First-principles data

crystal & case & functional & result \\
\hline
gallium(III) nitride & antisite nitrogen on the gallium sublattice (N_Ga), charge 0, atom: N with 3 N at 1.55 Å, part of the defect & r2SCAN & ground-state Bader charge of N -0.01 e; change in N Bader charge relative to the perfect crystal 1.60 e \\
β-Si₃N₄ (0001) with surface densities of 6.0 nm⁻² for NH₂ and 6.0 nm⁻² for NH & surface N atom (bonded to 2 H and Si, and to Si of the adsorbate; donating an H bond to N; level with the adsorbate-free surface's top heavy atom) beside intact adsorbed SiCl4, coverage = 0.67/nm2 & r2SCAN on r2SCAN+rVV10 geometries & Bader charge on N in the ground state -1.80 e; final-state Bader charge of N, including the core-hole charge -1.56 e \\